With vdW-DF2, we obtain for the (110) surface of Ir₅InGa₄ intermetallic in P4/mmm (film thickness 8.5 Å) a density of electronic states g(E) within roughly 0.2 eV on either side of the Fermi level of 0.492 states/eV per atom.
Calculations on the (10-10) surface of AuZn5 in P-62m (16.5 Å film) with vdW-DF2 yield a density of electronic states g(E) within roughly 0.2 eV on either side of the Fermi level of 0.269 states/eV per atom.
With vdW-DF-cx, we obtain for K₂IrCl₂Br₄ in C2/m a density of electronic states g(E) within roughly 0.2 eV on either side of the Fermi level of 0.859 states/eV per atom and a max. atomic spin moment m_s of 0.000 μB.
With vdW-DF-C09, we obtain for the (001) surface of Ca₈PN₄ in F4̄3m (film thickness 5.2 Å) a density of electronic states g(E) within roughly 0.2 eV on either side of the Fermi level of 0.215 states/eV per atom.